First-principles data

Ti3Ga (Fm-3m)
functional: DFT-PBEsol
density: 5.601 g/cm³
mean distance to the nearest neighbour: 2.739 Å
lattice constant a: 6.324 Å
shortest distance from Ga to another atom: 2.739 Å

Rb2Pd3Se4 (Fddd)
functional: PET-OMAD-S (machine-learned potential)
formation energy: -0.71 eV/atom

MgMn2Te3 (P-3m1)
functional: DFT-PBEsol
largest spin moment on one atom: 4.085 μB

LiZr2NiIn (Cmmm)
functional: DFT-PBE
longest distance from Zr to its first shell of neighbours: 3.515 Å